First-principles data

Compound & System & Theory & Remark & Result \\
\hline
InGaZnO$_4$ in the amorphous phase & O atom (bonded to 1 In, 1 Ga and 1 Zn; 2.55 Å from the defect) at an O vacancy holding one H (charge -1; as H on metal; the missing O was bonded to 1 In and 2 Zn; nearest metals Zn at 1.9 Å, In at 2.2 Å, Zn at 2.4 Å, Ga at 3.0 Å and Zn at 3.5 Å) & r2SCAN meta-GGA & not checked against measurements; a learned potential made the glass; metals trap two of the electrons, and in HSE06 such forms are almost never as stable as charge +1; without the cell's charged background, about 0.2 eV higher per unit of positive charge; with the core hole its sign may differ & initial-state oxygen 1s core-electron binding energy minus its mean value in the film without defects 0.04 eV; initial-state O 1s core-level shift (CLS) from the same atom's binding energy in the pristine structure 0.08 eV \\
α-SiO$_2$(0001) (quartz, bare siloxane termination + 3.5 adsorbed HF per nm²) & 1.44 nm² surface cell & r2SCAN+rVV10 & a rebuilt layer, which a real surface needn't reach; from a provisional projection & mean ICOHP per H-O bond, added H with 1 O neighbors -9.27 eV; ⟨ICOBI⟩(H–O), added H, CN_O = 1 0.78 \\